Computed values

Within r²SCAN, GdInSe₂ (#166) is found to have an E_form of -1.5 eV/atom.

Within r²SCAN+rVV10, tetragonal As₂O₅ is found to have a magnetic moment per atom of 0.0 μB/atom.

Within Boltzmann equation in r²SCAN+rVV10, stannite-type Ag₂S₄SnZn is found to have a Wigner coherence term as a fraction of the total lattice thermal conductivity at 300 K (r2SCAN, Boltzmann transport) of 11.91 %, a ratio of largest to smallest principal lattice thermal conductivity at 300 K from the phonon Boltzmann equation at the r²SCAN level of 2.12, a lowest principal lattice thermal conductivity at 300 K from the phonon Boltzmann equation with r2SCAN force constants of 0.66 W/m-K, a mean relative spectral width of the phonon modes at 300 K from Boltzmann transport theory at the r²SCAN level of 4.72 % and a mean phonon thermal conductivity κph at 300 K calculated using r2SCAN with van der Waals corrections of 1.16 W/m-K.

O₈Ti₃Zn₂ (#186) was studied in r²SCANh, of the electrons alone, at long wavelengths, where its optical anisotropy Δn equals 0.354 and its optical index n equals 2.204.

As₄CdGa₄S (#160) was studied in r²SCAN+rVV10, where its modulus of rigidity (G) equals 40 GPa and its Young's modulus E equals 100 GPa.

Zn2OSe (I-42d) was studied in r²SCAN, where its BTE-calculated LTC along the a axis at 300 K using r2SCAN equals 10.82 W/m-K, its component of the lattice thermal conductivity tensor along b at 300 K (DFT-r2SCAN, BTE) equals 10.82 W/m-K, its lattice thermal conductivity κL in the c direction at 300 K from the phonon BTE with the r2SCAN functional equals 12.27 W/m-K, its phonon mean free path at 50% cumulative lattice thermal conductivity at 300 K (BTE, r2SCAN) equals 94.0 nm, its isotopically pure average lattice thermal conductivity at 300 K (r2SCAN, BTE) equals 11.80 W/m-K and its relative weight of four-phonon processes in the scattering of heat-conducting phonons at 300 K (r2SCAN Boltzmann transport) equals 9.7 %.

Within a thermal average over PBEsol's bands (fitted to HSE06's, with spin-orbit coupling), AgAl3Sb2Te2 (P-4m2) is found to have a hole conductivity effective mass (HSE06 bands) of 0.485 m₀.

La₅SbTe₄ (#139) was studied in r²SCAN+rVV10, where its modulus of rigidity (G) equals 28 GPa and its Young's modulus E equals 72 GPa.